[r2SCAN+SOC] YB4 [No. 127], Ga_B (site 1 of 3), substituted fraction x = 1/32: substitution energy E_sub = 4.80 eV